Calculated properties

r²SCANh run on delafossite CuFeO2 [R-3m] finished: theoretical least direct gap = 1.70 eV, density = 5.56 g/cm³, energy above competing phases = 16 meV/atom; vs measured: density = 5.41 g/cm³ (delafossite)
r²SCAN run on GaCuBa [C2/m] finished: density = 5.48 g/cm³, energy above competing phases = 33 meV/atom, cohesive energy = 3.23 eV/atom, states at Fermi level = 0.66 per eV per atom